First-principles data

The etch step (*Si)SiF3 → *SiF + SiF2(g) (SiF2 leaving) on mono-H-terminated Si(111), one H per top-layer Si (1.15 nm² cell) was studied in r²SCAN+rVV10, where its ΔE_ZPE for the activation barrier equals -0.06 eV and its ZPVE correction to the reaction energy to the isolated products equals -0.08 eV.
Within r²SCAN+rVV10, the etch step (*O)3SiF + H2S(g) → (*O)2SiF(SH) + *OH (H2S breaking the Si-O back bond) on amorphous SiO2 slab terminated with OH at an areal density of 4.1 nm⁻² (at the Si that starts bonded to F at 1.58, O at 1.60, O at 1.61 and O at 1.63 Å, whose 1.63 Å bond breaks, 1.45 nm² cell) (remark: one patch of a glass that a learned potential made; one site of one small amorphous model; the reference surface relaxed to a lower form; the surface is metastable, as it has a lower form) is found to have a ΔZPE‡ (relative to the adsorbed state) of -0.06 eV, a transition-state ZPVE relative to that of the separated reactants of 0.01 eV, a ΔZPE for reactant adsorption of 0.06 eV and a ΔZPE of reaction, from isolated reactants to product of 0.12 eV.